Task: estimate the LDA result for Ag2HgGeSOTe2 [P1] (remark: doubtful: it includes the strain energy of another functional's geometry).
Answer: mixing energy relative to Ag₂HgGeS₂Te₂ and Ag₂HgGeO₂Te₂ in the C2 structure 35.73 meV atom⁻¹